Simulation summary

Within r²SCAN+rVV10, AlEt3 adsorbed on bare cubic TaN(100), distorted (coverage 0.65 per nm², intact) (remark: the thin slab distorts; the surface is metastable, as it has a lower form) is found to have a shortest bond from adsorbate C to surface Ta of 2.58 Å, a shortest bond from adsorbate H to surface Ta of 2.23 Å, a shortest bond from adsorbate Al to surface N of 1.89 Å, a largest change in Al-C bond length on adsorption of 0.109 Å and a largest change in C-H bond length on adsorption of 0.010 Å.